Computed values

When monoclinic Nb3WO8 (space group C2/m) (-0.75% [010] uniaxial strain) is calculated with DFT (PBEsol), the longest O–neighbour distance in the first coordination sphere is 2.076 Å and the average transverse strain is 0.207 %.